tungsten sulfide (WS₂), S primary knock-on atom (PKA), 2H phase, CN = 3 (W), 150-atom supercell, T = 0 K, r2SCAN+rVV10 lattice parameters, v₀ ∥ [-0.11 -0.89 1 -0.55], 104° from a bond axis, miss distance 1.1 Å to the S atom 4.7 Å ahead, single MD trajectory, 15.7 eV PKA by PBEsol on r²SCAN geometries (remark: not checked against measurements) => maximum potential energy along the trajectory relative to the perfect crystal 11.54 eV
Si₂N₂O, Si primary knock-on atom (PKA), sinoite structure, c < b < a, PKA with 3 N and 1 O nearest neighbours, 200 atoms at 0 K, launch direction [0.4 -1 0.14] lying 32° from the nearest bond, closest pass 0.5 Å to the Si atom 3.0 Å ahead, a single trajectory at a recoil energy of 56.3 eV by HSE06 on r²SCAN geometries (remark: not checked against measurements) => maximum potential energy along the trajectory relative to the perfect crystal 44.85 eV
Sb2Te3, recoiling Te atom, tetradymite structure, bonded to 6 Sb, 140-atom cell at 0 K, at r2SCAN+rVV10's lattice, kicked along [0.09 0.91 -1 -0.23], 41° from pointing at a bonded neighbour, on a line that passes 0.9 Å from the Te atom 4.3 Å ahead, one trajectory after a recoil of 17.2 eV by r2SCAN (remark: not checked against measurements) => maximum potential energy along the trajectory relative to the perfect crystal 12.69 eV
tungsten selenide (WSe₂), Se primary knock-on atom (PKA), 2H phase, CN = 3 (W), 150-atom supercell, T = 0 K, r2SCAN+rVV10 lattice parameters, v₀ ∥ [-0.11 -0.89 1 -0.55], 104° from a bond axis, miss distance 1.2 Å to the Se atom 4.9 Å ahead, single MD trajectory, 11.9 eV PKA by r²SCAN molecular dynamics (remark: may be off, as a trajectory didn't conserve energy well) => potential energy increase ΔU with respect to the ideal lattice after 694.47 fs 8.69 eV, potential energy increase ΔU with respect to the ideal lattice after 1039.47 fs 7.90 eV
InGaAs2, recoiling In atom, CuAu-ordered zinc blende structure, bonded to 4 As, 144-atom cell at 0 K, kicked along [0.59 -0.24 1], 47° from pointing at a bonded neighbour, on a line that passes 1.1 Å from the As atom 4.7 Å ahead, one trajectory after a recoil of 13.1 eV by r²SCAN molecular dynamics => potential energy increase ΔU with respect to the ideal lattice after 834.42 fs 6.58 eV, potential energy increase ΔU with respect to the ideal lattice after 1254.42 fs 5.30 eV
MoS2, recoiling S atom, 2H polytype, bonded to 3 Mo, 150-atom cell at 0 K, at r2SCAN+rVV10's lattice, kicked about 3° off [10-10], 65° from pointing at a bonded neighbour, on a line that passes 1.4 Å from the Mo atom 3.7 Å ahead, one trajectory after a recoil of 15.7 eV by r²SCAN molecular dynamics => potential energy increase ΔU with respect to the ideal lattice after 3.48 fs 0.61 eV, potential energy increase ΔU with respect to the ideal lattice after 5.86 fs 1.54 eV, potential energy increase ΔU with respect to the ideal lattice after 8.33 fs 2.73 eV, potential energy increase ΔU with respect to the ideal lattice after 12.26 fs 4.73 eV, potential energy increase ΔU with respect to the ideal lattice after 18.13 fs 7.18 eV, potential energy increase ΔU with respect to the ideal lattice after 26.92 fs 9.24 eV
AlAs [F-43m], recoiling As atom, bonded to 4 Al, 144-atom cell at 0 K, kicked along [0.17 -1 0.01], 48° from pointing at a bonded neighbour, on a line that passes 1.6 Å from the Al atom 4.4 Å ahead, one trajectory after a recoil of 17.2 eV by HSE06 on r²SCAN geometries (remark: not checked against measurements) => maximum potential energy along the trajectory relative to the perfect crystal 13.12 eV